r2SCAN run on silicon (space group Fd-3m) substitutionally doped with tellurium to 7.7×10²⁰ atoms/cm³ (1.56 atomic percent), periodic array of neutral dopants, at the undoped r2SCAN lattice, no spin-orbit coupling (remark: not checked against measurements) finished: EF − EC (rigid-band approximation, undoped host at the same electron concentration) = 0.349 eV, DOS at the Fermi level in the rigid-band approximation (undoped host, same electron density) = 7.8e+21 per eV per cm³
HSE06 on r²SCAN geometries run on heavily Sb-doped ZnO (P6₃mc) at a doping level of 8.8×10²⁰ cm⁻³ (2.08% of Zn replaced), periodic array of neutral dopants, at the undoped r2SCAN lattice, site symmetry 3m, no spin-orbit coupling (remark: not checked against measurements; another form is close in energy, and other methods may prefer it) finished: EF − EC (rigid-band approximation, undoped host at the same electron concentration) = 1.011 eV, DOS at the Fermi level in the rigid-band approximation (undoped host, same electron density) = 1.7e+21 per eV per cm³
TASK on r²SCAN geometries run on F-43m SiGe host with phosphorus incorporated at 3.7% of the silicon lattice positions (8.7×10²⁰ cm⁻³), ordered alloy, periodic array of neutral dopants, at the undoped r2SCAN lattice, no spin-orbit coupling (remark: not checked against measurements) finished: EF − E_CBM of the pure host at equal electron concentration with a homogeneous compensating background charge = 0.263 eV
r2SCAN run on Si₃Ge:Sb (P-4m2, [Sb] = 3.8×10²⁰ cm⁻³, 3.12% of Ge sites), ordered alloy, periodic array of neutral dopants, at the undoped r2SCAN lattice, no spin-orbit coupling (remark: not checked against measurements) finished: EF − EC (rigid-band approximation, undoped host at the same electron concentration) = 0.299 eV, DOS at the Fermi level in the rigid-band approximation (undoped host, same electron density) = 3.1e+21 per eV per cm³
r2SCAN run on InGaZnO4 (R3m) with Si on 6.25% of the In sites (7.7×10²⁰ cm⁻³), crystal with Ga and Zn in separate layers, periodic array of neutral dopants, at the undoped r2SCAN lattice, no spin-orbit coupling (remark: not checked against measurements) finished: EF − E_CBM = 0.995 eV
HSE06 on r²SCAN geometries run on Ta-doped InGaZnO₄ (R3m, 25% of Zn sites substituted, 3.1×10²¹ cm⁻³), crystal with Ga and Zn in separate layers, periodic array of neutral dopants, at the undoped r2SCAN lattice, site symmetry m, no spin-orbit coupling (remark: not checked against measurements; another form is close in energy, and other methods may prefer it; the Fermi level is uncertain) finished: EF − E_CBM = 2.772 eV
HSE06 on r²SCAN geometries run on Si (Fd-3m) with Sb on 1.56% of the Si sites (7.7×10²⁰ cm⁻³), periodic array of neutral dopants, at the undoped r2SCAN lattice, no spin-orbit coupling (remark: not checked against measurements) finished: EF − EC (rigid-band approximation, undoped host at the same electron concentration) = 0.243 eV, DOS at the Fermi level in the rigid-band approximation (undoped host, same electron density) = 5.8e+21 per eV per cm³
LAK on r²SCAN geometries run on Sn-substituted In₂O₃ (Ia-3, 1.56% of In atoms replaced, dopant density 4.8×10²⁰ cm⁻³), periodic array of neutral dopants, site beside 6 O, at the undoped r2SCAN lattice, site symmetry -3, no spin-orbit coupling (remark: not checked against measurements; another form is close in energy, and other methods may prefer it) finished: EF − EC (rigid-band approximation, undoped host at the same electron concentration) = 0.813 eV, DOS at the Fermi level in the rigid-band approximation (undoped host, same electron density) = 1.1e+21 per eV per cm³